[PBEsol] 3C-silicon carbide (F4̄3m, No. 216): VRH shear modulus G = 185.4 GPa, isotropic Young's modulus in the Voigt–Reuss–Hill (VRH) scheme = 435.4 GPa, νH = 0.174, speed of sound (longitudinal, polycrystalline) = 12.11 km s⁻¹, transverse acoustic velocity vT in polycrystalline form = 7.609 km s⁻¹, Debye temperature from elastic constants = 1143 K [measured: shear modulus 186 GPa (β), Young's modulus 490 GPa (whiskers, mostly beta), Poisson's ratio 0.19 (β), longitudinal speed of sound 11.2 km/s (cubic), Debye temperature 1200 K (3C); SiC (phase not stated): transverse speed of sound 7.49 km/s]